Computed values

GFN1-xTB (tight binding) run on SnGe2Si9 in Cm finished: calculated largest energy gap near the Fermi level = 0.293 eV, calculated electronic gap between occupied and empty levels = 0.293 eV
GAM run on BiSc5 (100) in Cmmm, t_film = 4.5 Å finished: density of states N(E) averaged over approximately EF ± 0.2 eV = 2.290 states/eV per atom
DFT-r2SCAN run on AlNi2V in P4/mmm, palladium replacing nickel (Pd_Ni), 1-in-16 replacement finished: density of states N(E) averaged over approximately EF ± 0.4 eV = 0.856 states/eV per atom
DFT-PBEsol run on ScPdCuSn in F-43m, (110) surface, 9.1 Å film finished: electron work function = 4.2 eV